Formula	Functional	ΔE vs. initial structure [eV]
Si: the Si(001) surface with 2 P, 1 Si and 1 H added, structure 69832d	PBEsol	0.36